DFT results

compound & symmetry & system & functional & electron effective mass m* [mₑ] \\
\hline
HfCaO$_3$ & Pm$\bar{3}$m, cubic & lattice fixed to that of CaTiO$_3$ & r2SCAN & 0.45 \\